{"compound": "CsO6SW", "space_group": "P312", "method": "PET-OMat-S (machine-learned potential)", "bulk modulus B_0 [GPa]": 63}
{"compound": "Ga2SeTe2", "space_group": "Imm2", "system": "uniaxial [100] strain of +1.5%", "method": "HSE06", "cell volume per atom [Å³ per atom]": 30.6}
{"compound": "GeSb2Se6Si", "space_group": "R-3", "system": "R-3 configuration, 0% heteroatomic pairs", "method": "rev-vdW-DF2", "formation energy [eV/atom]": -0.29}
{"compound": "Au2CZr2", "space_group": "R-3m", "method": "vdW-DF3-opt2", "DOS within ~0.2 eV of E_F [states/eV per atom]": 0.454}
{"compound": "Ge4Ni2Pt5", "space_group": "P3m1", "method": "MACE-MPA-0 (machine-learned potential)", "formation energy [eV/atom]": -0.31}
{"compound": "As2GePb", "space_group": "I-42d", "system": "keeping the CdGeAs2 lattice", "method": "WC", "calculated band-gap energy [eV]": 0.00}
{"compound": "Ag3In2Sn2", "space_group": "I4mm", "system": "+1% (001) biaxial strain", "method": "PBEsol", "DOS within ~0.2 eV of E_F [states/eV per atom]": 0.325, "E(ε) − E(0) [meV/atom]": 0.263, "half-trace of the in-plane stress tensor (compression negative) [GPa]": 0.265}
{"compound": "HfSn2SSe5", "space_group": "P3m1", "system": "-1.5% uniaxial strain along [1-100]", "method": "B1WC", "calculated E_g (direct) [eV]": 1.787}